Computed values

Crystal & Symmetry & Case & Functional & Result \\
\hline
NaUO₄ (sodium uranium oxide) & R-3m & - & LDA+U & DOS near E_F (about ±0.4 eV) 0.349 states/eV per atom \\
NbNiTe₅ (niobium nickel telluride) & Cmcm & 2D sheet, number of layers: 2 & rev-vdW-DF2 & WF 4.77 eV \\
Cd₄Hg₂S₃Te₃ & P1 & - & r2SCAN meta-GGA & a 4.414 Å; b 7.214 Å; lattice constant c 11.62 Å \\
ZnAl₂GeN₄ & I-42m & Ag replacing Zn (Ag_Zn), 1 of 5 replaced & r2SCAN meta-GGA & cell spin magnetic moment 1 μB; largest single-site spin moment (m_max) 0.239 μB \\
Hf₁₅B₃C₂N₁₀ & Cm & distant dopant pair & SG4 & DOS near E_F (about ±0.4 eV) 0.223 states/eV per atom \\
HfTi₇C₄N₄ & R3m & Fe replacing Ti (Fe_Ti) (site 4 of 7), 4.76% Fe-doped & HSE06 hybrid DFT & cell spin magnetic moment 4.658 μB; largest single-site spin moment (m_max) 3.722 μB \\
Pb₂Sn₂Te₃S & P4/mmm & - & SevenNet-0 (machine-learned potential) & G_H 22.19 GPa; Young's modulus (Voigt–Reuss–Hill average) 57.37 GPa; elastic stiffness coefficient c11 103.1 GPa; elastic stiffness coefficient c12 16.21 GPa; elastic stiffness coefficient c13 17.44 GPa; elastic stiffness coefficient c33 106.5 GPa \\
MnIr4Ga3 & I4/mmm & - & r2SCAN meta-GGA & DOS near E_F (about ±0.4 eV) 0.222 states/eV per atom; spin polarisation in the vicinity of the Fermi level 49.43 %; largest single-site spin moment (m_max) 3.950 μB \\